With a tunnelling model on r²SCAN (VASP, relaxed), we obtain for sample 11 of silicon contacted by amorphous Ti0.50Si0.50 with the Si atom at site 1 of plane 2 (adjacent to 1 Ti and 4 Si) replaced by In a log₁₀[ρc/(Ω cm²)] of -8.84.

With a tunnelling model on HSE06+SOC, we obtain for B for Si in plane 5 (site 2, with 4 Si as neighbours) at a contact of amorphous Ti0.50Si0.50 on Si, sample 5 a log₁₀[ρc/(Ω cm²)] of -9.27.

With a tunnelling model on HSE06+SOC, we obtain for P substituting for Si in plane 4 (site 1, 4 Si neighbors) at the a-Ti0.50Si0.50/Si interface, sample 3 a log₁₀[ρc/(Ω cm²)] of -9.51.

Calculations on a substitutional gallium impurity at the a-Ti0.50(Si,Ge)0.50-on-Si0.5Ge0.5 contact (sample 4, atomic plane 4, Si site 1, first shell of 1 Ge and 3 Si) with a tunnelling model on r²SCAN (VASP, relaxed) yield a log₁₀[ρc/(Ω cm²)] of -9.35.

Calculations on a substitutional antimony impurity at the a-Ti0.50(Si,Ge)0.50-on-Si0.5Ge0.5 contact (sample 1, atomic plane 3, Si site 1, first shell of 2 Ge and 2 Si) with a tunnelling model on r²SCAN (VASP, relaxed, spin orbit: False) yield a log₁₀[ρc/(Ω cm²)] of -9.51.

Calculations on the gallium dopant replacing silicon at film site 5, next to 6 Ti and 3 Si atoms, in sample 2 of an amorphous Ti0.50Si0.50 contact to silicon with a tunnelling model on r²SCAN (VASP, relaxed) yield a log₁₀[ρc/(Ω cm²)] of -8.55.

With a tunnelling model on r²SCAN (VASP, relaxed), we obtain for sample 16 of the a-Ti0.50(Si,Ge)0.50/Si0.5Ge0.5 contact stack with As in place of Ge in the film (site 1, coordination shell of 3 Ti, 1 Ge and 1 Si) a log₁₀[ρc/(Ω cm²)] of -8.63.

Calculations on S in a void of the film (site 1, with 6 Si as neighbours) at a contact of amorphous Ti0.50Si0.50 on Si, wide sample 9 with a tunnelling model on r²SCAN (VASP, relaxed) yield a log₁₀[ρc/(Ω cm²)] of -9.22.

With a tunnelling model on HSE06+SOC, we obtain for substitutional As on Si site 3 of plane 5, with 4 Si nearest neighbors, in wide sample 2 of an amorphous Ti0.50Si0.50 contact to Si a log₁₀[ρc/(Ω cm²)] of -9.46.

Calculations on sample 8 of silicon contacted by amorphous Ti0.50Si0.50 with the Si atom at site 4 of plane 1 (adjacent to 2 Ti and 2 Si) replaced by Sb with a tunnelling model on HSE06+SOC yield a log₁₀[ρc/(Ω cm²)] of -9.25.